First-principles data

Within HSE03, F6FrOs (R-3m) is found to have an elastic stiffness constant C44 of 2.97 GPa, a highest spin moment of any atom of 1.726 Bohr magnetons, a ν_VRH of 0.308, a longitudinal acoustic velocity (polycrystalline average) of 1.834 km/s, a transverse sound velocity v_t of the polycrystalline aggregate of 0.966 km/s and a Debye temperature from elastic constants of 117.0 K. AsGa4PSb2 (P-4m2) was studied in DFT (PBEsol), where its elastic stiffness constant C44 equals 43.73 GPa, its ν_VRH equals 0.256, its hardness (Vickers, empirical estimate) equals 5.299 GPa, its longitudinal acoustic velocity (polycrystalline average) equals 4.515 km/s, its transverse sound velocity v_t of the polycrystalline aggregate equals 2.585 km/s and its Debye temperature from elastic constants equals 293.1 K. AsBaNa (P-6m2) was studied in DFT-LDA, where its elastic stiffness constant C44 equals 8.21 GPa, its ν_VRH equals 0.318, its longitudinal acoustic velocity (polycrystalline average) equals 3.435 km/s, its transverse sound velocity v_t of the polycrystalline aggregate equals 1.776 km/s and its Debye temperature from elastic constants equals 192.5 K. Ba3HfO9Zr2 (P-3m1) was studied in MACE-MPA-0 (machine-learned potential), where its elastic stiffness constant C44 equals 95.87 GPa, its ν_VRH equals 0.256, its longitudinal acoustic velocity (polycrystalline average) equals 6.382 km/s, its transverse sound velocity v_t of the polycrystalline aggregate equals 3.656 km/s and its Debye temperature from elastic constants equals 487.8 K. MoPd2Zn (I4/mmm) was studied in MACE-MPA-0 (machine-learned potential), where its elastic stiffness constant C44 equals 79.12 GPa, its ω_max(Γ) of the simulation cell equals 205.1 cm⁻¹ and its ν_VRH equals 0.340. Sr2SCl2 (P-3m1) was studied in PET-OMAD-S+D3(BJ) (machine-learned potential), where its elastic stiffness constant C44 equals 32.54 GPa and its ν_VRH equals 0.317. Within PET-OMAD-S (machine-learned potential), Au3KNa2Sb2 (R-3m) is found to have an elastic stiffness constant C44 of 18.35 GPa, an ω_max(Γ) of the simulation cell of 198.9 cm⁻¹, a ν_VRH of 0.289, a longitudinal acoustic velocity (polycrystalline average) of 2.561 km/s, a transverse sound velocity v_t of the polycrystalline aggregate of 1.395 km/s and a Debye temperature from elastic constants of 157.2 K. Within SevenNet-0 (machine-learned potential), CLa2 (P4/mmm) is found to have an elastic stiffness constant C44 of 17.03 GPa, a ν_VRH of 0.310, a longitudinal acoustic velocity (polycrystalline average) of 3.893 km/s, a transverse sound velocity v_t of the polycrystalline aggregate of 2.041 km/s and a Debye temperature from elastic constants of 229.0 K. Within DFT (PBEsol), CaMg2NSb (P4/mmm) is found to have an elastic stiffness constant C44 of 56.11 GPa, a median ħω of optical transitions of 2.640 eV, a ν_VRH of 0.187, a longitudinal acoustic velocity (polycrystalline average) of 6.089 km/s, a transverse sound velocity v_t of the polycrystalline aggregate of 3.778 km/s and a Debye temperature from elastic constants of 470.3 K. Cu3Mo3Rh2 (P-4m2) was studied in PET-OMat-S (machine-learned potential), where its elastic stiffness constant C44 equals 93.05 GPa, its ν_VRH equals 0.369, its longitudinal acoustic velocity (polycrystalline average) equals 5.295 km/s, its transverse sound velocity v_t of the polycrystalline aggregate equals 2.415 km/s and its Debye temperature from elastic constants equals 336.6 K. AgAlHg2Se4 (I-42m) was studied in SevenNet-l3i5 (machine-learned potential), where its elastic stiffness constant C44 equals 18.66 GPa, its ν_VRH equals 0.363, its longitudinal acoustic velocity (polycrystalline average) equals 3.178 km/s, its transverse sound velocity v_t of the polycrystalline aggregate equals 1.472 km/s and its Debye temperature from elastic constants equals 162.5 K. Within DFT (PBEsol), YZn2Zr (Fm-3m) is found to have an elastic stiffness constant C44 of 51.44 GPa, an intraband plasma frequency ω_p (isotropic average) of 3.274 eV, a product of resistivity and electron mean free path, averaged over directions of 12.85 10⁻¹⁶ Ω m², a ν_VRH of 0.328, a longitudinal acoustic velocity (polycrystalline average) of 4.493 km/s and a transverse sound velocity v_t of the polycrystalline aggregate of 2.275 km/s. GaGeKSe4 (I-4) was studied in DFT (PBEsol), where its elastic stiffness constant C44 equals 8.69 GPa, its ω_max(Γ) of the simulation cell equals 271.5 cm⁻¹, its ν_VRH equals 0.266, its longitudinal acoustic velocity (polycrystalline average) equals 2.800 km/s, its transverse sound velocity v_t of the polycrystalline aggregate equals 1.581 km/s and its Debye temperature from elastic constants equals 170.1 K. Ba2Ge3Si (P-6m2) was studied in PET-OMAD-S (machine-learned potential), where its elastic stiffness constant C44 equals 32.63 GPa and its ν_VRH equals 0.348. Within MACE-MPA-0 (machine-learned potential), IrNiPtTa (I-4m2) is found to have an elastic stiffness constant C44 of 139.1 GPa, a ν_VRH of 0.313, a longitudinal acoustic velocity (polycrystalline average) of 4.962 km/s, a transverse sound velocity v_t of the polycrystalline aggregate of 2.591 km/s and a Debye temperature from elastic constants of 353.2 K. CoGeTa (P6_3mc) was studied in SevenNet-l3i5 (machine-learned potential), where its elastic stiffness constant C44 equals 75.71 GPa, its ν_VRH equals 0.338, its longitudinal acoustic velocity (polycrystalline average) equals 4.874 km/s, its transverse sound velocity v_t of the polycrystalline aggregate equals 2.411 km/s and its Debye temperature from elastic constants equals 329.8 K. Within PET-OMat-S (machine-learned potential), O6Pt2Zr (P-31m) is found to have an elastic stiffness constant C44 of 119.8 GPa, a ν_VRH of 0.312, a longitudinal acoustic velocity (polycrystalline average) of 5.858 km/s, a transverse sound velocity v_t of the polycrystalline aggregate of 3.062 km/s and a Debye temperature from elastic constants of 447.8 K. CaNiCuSi2 (I-4m2) was studied in MACE-MPA-0 (machine-learned potential), where its elastic stiffness constant C44 equals 61.31 GPa, its ν_VRH equals 0.271, its longitudinal acoustic velocity (polycrystalline average) equals 6.021 km/s, its transverse sound velocity v_t of the polycrystalline aggregate equals 3.375 km/s and its Debye temperature from elastic constants equals 444.4 K. Ga3InSTe3 (P3m1) was studied in PET-OMAD-S+D3(BJ) (machine-learned potential), where its elastic stiffness constant C44 equals 14.07 GPa and its ν_VRH equals 0.261. Within r2SCAN meta-GGA, LuSbTe (I4/mmm) is found to have an elastic stiffness constant C44 of 26.69 GPa, a ν_VRH of 0.273, a longitudinal acoustic velocity (polycrystalline average) of 3.662 km/s, a transverse sound velocity v_t of the polycrystalline aggregate of 2.046 km/s and a Debye temperature from elastic constants of 225.0 K. C2SiTi (P-4m2) was studied in PET-OMAD-S (machine-learned potential), where its elastic stiffness constant C44 equals 42.40 GPa, its ν_VRH equals 0.358, its longitudinal acoustic velocity (polycrystalline average) equals 8.572 km/s, its transverse sound velocity v_t of the polycrystalline aggregate equals 4.035 km/s and its Debye temperature from elastic constants equals 596.4 K. Within SevenNet-0+D3(BJ) (machine-learned potential), HfSn3S3Se5 (P3m1) is found to have an elastic stiffness constant C44 of 6.69 GPa and a ν_VRH of 0.300. IrLiS2 (P-3m1) was studied in PET-OMAD-S (machine-learned potential), where its elastic stiffness constant C44 equals 19.14 GPa, its ν_VRH equals 0.292, its longitudinal acoustic velocity (polycrystalline average) equals 4.131 km/s, its transverse sound velocity v_t of the polycrystalline aggregate equals 2.237 km/s and its Debye temperature from elastic constants equals 297.7 K. K3In2I5 (I4/mmm) was studied in PET-OMat-S (machine-learned potential), where its elastic stiffness constant C44 equals 3.19 GPa, its ν_VRH equals 0.283, its longitudinal acoustic velocity (polycrystalline average) equals 2.271 km/s, its transverse sound velocity v_t of the polycrystalline aggregate equals 1.250 km/s and its Debye temperature from elastic constants equals 116.4 K. AgCu8 (I4/mmm) was studied in GFN1-xTB (tight binding), where its elastic stiffness constant C44 equals 25.88 GPa, its ν_VRH equals 0.381, its longitudinal acoustic velocity (polycrystalline average) equals 3.702 km/s, its transverse sound velocity v_t of the polycrystalline aggregate equals 1.625 km/s and its Debye temperature from elastic constants equals 224.1 K. MgTiCuIn (P4mm) was studied in PET-OMat-S (machine-learned potential), where its elastic stiffness constant C44 equals 48.00 GPa, its ν_VRH equals 0.277, its longitudinal acoustic velocity (polycrystalline average) equals 4.700 km/s, its transverse sound velocity v_t of the polycrystalline aggregate equals 2.611 km/s and its Debye temperature from elastic constants equals 331.1 K. Within MACE-MPA-0 (machine-learned potential), Mg2PbPtSr (I4mm) (remark: doubtful: it relaxed to a cell whose proportions differ from the given one's by over 8%) is found to have an elastic stiffness constant C44 of 23.67 GPa, a ν_VRH of 0.321, a longitudinal acoustic velocity (polycrystalline average) of 2.999 km/s, a transverse sound velocity v_t of the polycrystalline aggregate of 1.540 km/s and a Debye temperature from elastic constants of 173.4 K. CaF6InV (P312) was studied in DFT (PBEsol), where its elastic stiffness constant C44 equals 9.54 GPa, its highest spin moment of any atom equals 1.606 Bohr magnetons, its ν_VRH equals 0.360, its longitudinal acoustic velocity (polycrystalline average) equals 3.673 km/s, its transverse sound velocity v_t of the polycrystalline aggregate equals 1.715 km/s and its Debye temperature from elastic constants equals 221.7 K. Within DFT (PBEsol), BaSrAu2P2 (P-3m1) is found to have an elastic stiffness constant C44 of 34.31 GPa, a ν_VRH of 0.263, a longitudinal acoustic velocity (polycrystalline average) of 3.876 km/s, a transverse sound velocity v_t of the polycrystalline aggregate of 2.199 km/s and a Debye temperature from elastic constants of 253.8 K. Within PET-OMat-S (machine-learned potential), LaScGa2 (P4/mmm) is found to have an elastic stiffness constant C44 of 49.79 GPa and a ν_VRH of 0.340. Within PET-OMAD-S (machine-learned potential), In2PAs (I-42d) is found to have an elastic stiffness constant C44 of 38.97 GPa, a ν_VRH of 0.292, a hardness (Vickers, empirical estimate) of 4.325 GPa, a longitudinal acoustic velocity (polycrystalline average) of 4.331 km/s, a transverse sound velocity v_t of the polycrystalline aggregate of 2.346 km/s and a Debye temperature from elastic constants of 260.6 K. Within SevenNet-l3i5 (machine-learned potential), NiCo2Pt (P4/mmm) is found to have an elastic stiffness constant C44 of 113.3 GPa, a ν_VRH of 0.314, a longitudinal acoustic velocity (polycrystalline average) of 5.289 km/s, a transverse sound velocity v_t of the polycrystalline aggregate of 2.753 km/s and a Debye temperature from elastic constants of 398.5 K.